Computed values

1. RhPt in P4/mmm, tetragonal: OFR2 theoretical VBM–CBM gap 0.0 eV
2. YPtAuAg in I$\bar{4}$m2, tetragonal, +1% uniaxial deformation along [001], cell otherwise fixed: hybrid DFT (HSE06) theoretical VBM–CBM gap 0.0 eV
3. Y$_3$RuZn$_2$ in P4/mmm, tetragonal: r²SCAN+rVV10 theoretical VBM–CBM gap 0.0 eV
4. Ba$_2$ZnF$_6$ in P$\bar{3}$m1, trigonal: HISS theoretical VBM–CBM gap 9.4 eV
5. Rh$_6$CuNiAl$_4$ in I4/mmm, tetragonal: DFT (LDA) theoretical VBM–CBM gap 0.0 eV
6. Rh$_2$Ni$_3$ in Immm, orthorhombic, -1.5% equibiaxial strain in (100), other strain components zero: r²SCAN+rVV10 theoretical VBM–CBM gap 0.0 eV
7. MgS$_2$ in Pa$\bar{3}$, cubic, under biaxial strain of -2% in the (001) plane: r²SCAN0 (remark: doubtful: the step to a band edge, which was taken from another method's bands, may not hold here) theoretical VBM–CBM gap 4.6 eV
8. CuInSb in P3m1, trigonal: HSEsol+SOC theoretical VBM–CBM gap 0.0 eV
9. Bi2AsP5S12 in Pm: HSE06+D3(BJ) theoretical VBM–CBM gap 0.9 eV
10. C49 ZrSi$_2$: hybrid DFT (HSE06) theoretical VBM–CBM gap 0.0 eV [experiment: band gap 0 eV (metallic, no gap)]
11. Zr$_4$SnC$_2$Sb in P$\bar{6}$m2, hexagonal: DFT (LDA) theoretical VBM–CBM gap 0.0 eV
12. Sc4Ge2Br3Cl in Cm, on the lattice of Y4Ge2Br3Cl: HSE06+D3(BJ) theoretical VBM–CBM gap 0.9 eV
13. 1T-PdSe$_2$ in P$\bar{3}$m1, trigonal, at 4 gigapascals: rVV10 theoretical VBM–CBM gap 0.0 eV [experiment: PdSe2 (distorted pyrite-type orthorhombic, Pbca) at ambient pressure: band gap 0.4 eV]
14. ordered Mg$_{0.5}$Hg$_{0.5}$SnP$_2$ in I$\bar{4}$, tetragonal: hybrid DFT (HSE06) theoretical VBM–CBM gap 1.3 eV
15. CrRu$_2$Si in R$\bar{3}$m, rhombohedral: PBEsol+DMFT theoretical VBM–CBM gap 0.2 eV
16. TaMnIrNi in Pmmm, orthorhombic, in the unit cell of VMnIrNi: optB86b-vdW theoretical VBM–CBM gap 0.0 eV
17. YAuC$_2$ in Amm2, orthorhombic, in the unit cell of YRhC$_2$: hybrid DFT (HSE06) theoretical VBM–CBM gap 0.0 eV
18. YSc$_2$In$_3$S$_6$ in C2/m, monoclinic, in the unit cell of YSc$_2$In$_3$Se$_6$: hybrid DFT (HSE06) theoretical VBM–CBM gap 1.2 eV
19. Nb$_2$W$_2$TiC$_5$ in P3m1, trigonal: WC theoretical VBM–CBM gap 0.0 eV
20. AgCuAl in P$\bar{3}$m1, trigonal: HSE12 theoretical VBM–CBM gap 0.0 eV
21. O in Cmcm, orthorhombic: HSE06+D3 theoretical VBM–CBM gap 2.3 eV
22. Sb$_2$Se$_2$Te in R$\bar{3}$m, rhombohedral, -3% [0001] uniaxial strain: r²SCANh theoretical VBM–CBM gap 0.5 eV
23. ordered Sc$_{0.5}$In$_{0.25}$Ga$_{0.25}$N in R3m, rhombohedral: DFT (PBEsol) theoretical VBM–CBM gap 1.0 eV
24. ZrNi$_6$Al in P4/mmm, tetragonal: r²SCAN-L theoretical VBM–CBM gap 0.0 eV
25. Ca$_3$MgCuAg in I4/mmm, tetragonal: hybrid DFT (HSE06) theoretical VBM–CBM gap 0.0 eV
26. Ca4SeTe3 in Cmmm, -1.5% uniaxial strain along [010]: HSE12s theoretical VBM–CBM gap 2.3 eV
27. NaMoCl6 in R-3, +1% uniaxial strain along [0001]: OFR2 theoretical VBM–CBM gap 0.0 eV
28. MgSc2HfN4 in P2/m: HISS+SOC theoretical VBM–CBM gap 1.2 eV
29. Ge5SSeTe3 in R3m: BEEF-vdW theoretical VBM–CBM gap 0.2 eV
30. ZrAuAl in P$\bar{6}$m2, hexagonal: hybrid DFT (HSE06) theoretical VBM–CBM gap 0.0 eV
31. WTi$_2$S$_5$Te in P3m1, trigonal, in the unit cell of WMo$_2$S$_5$Te: HSEsol theoretical VBM–CBM gap 0.0 eV
32. BaCaTiSe4 in P4/nbm: hybrid DFT (HSE06) theoretical VBM–CBM gap 2.8 eV